{"compound": "Ag2ZrCl6 (10-11) surface", "space_group": "R-3, No. 148", "system": "10.9 Å thick film", "method": "mBEEF", "remark": "doubtful: it includes the strain energy of another functional's geometry", "surface energy [J/m²]": 0.07}
{"compound": "NiCu2Al2 (010) surface", "space_group": "Cm, No. 8", "system": "3.5 Å thick film", "method": "DFT (r2SCAN)", "surface energy [J/m²]": 1.79}
{"compound": "MgPt2Al (100) surface", "space_group": "I4/mmm, No. 139", "system": "10.2 Å thick film", "method": "vdW-DF-cx", "remark": "doubtful: it includes the strain energy of another functional's geometry", "surface energy [J/m²]": 1.76}
{"compound": "titanium arsenide (001) surface", "space_group": "P213, No. 198", "system": "7.5 Å thick film", "method": "DFT (r2SCAN)", "surface energy [J/m²]": 0.43}
{"compound": "SrAg2Al2 (110) surface", "space_group": "P4/nmm, No. 129", "system": "8.8 Å thick film", "method": "SG4", "remark": "doubtful: it includes the strain energy of another functional's geometry", "surface energy [J/m²]": 1.02}
{"compound": "Ca3PtGa3Sn2 (10-10) surface", "space_group": "P-62m, No. 189", "system": "18.7 Å thick film", "method": "PET-MAD-S 1.6 (machine-learned potential)", "surface energy [J/m²]": 0.78}
{"compound": "TlHfS2F (010) surface", "space_group": "P21/m, No. 11", "system": "12.7 Å thick film", "method": "HISS+SOC", "remark": "doubtful: it includes the strain energy of another functional's geometry", "surface energy [J/m²]": 0.50}
{"compound": "Ti2Ag3 (100) surface", "space_group": "P4/nmm, No. 129", "system": "8.3 Å thick film", "method": "SevenNet-0 (machine-learned potential)", "surface energy [J/m²]": 1.27}
{"compound": "Li2ZnSi (0001) surface", "space_group": "P63/mmc, No. 194", "system": "12.2 Å thick film", "method": "PET-MAD-S 1.6 (machine-learned potential)", "surface energy [J/m²]": 0.42}
{"compound": "NbRhCuIn (110) surface", "space_group": "F-43m, No. 216", "system": "4.4 Å thick film", "method": "DFT (PBEsol)", "surface energy [J/m²]": 1.72}
{"compound": "dimolybdenum carbide (010) surface", "space_group": "Pnnm, No. 58", "system": "7.8 Å thick film", "method": "PET-OMat-S (machine-learned potential)", "surface energy [J/m²]": 2.80}
{"compound": "In3Ga2P5 (100) surface", "space_group": "I-4m2, No. 119", "system": "6.0 Å thick film", "method": "DFT (LDA)", "remark": "doubtful: it includes the strain energy of another functional's geometry", "surface energy [J/m²]": 0.89}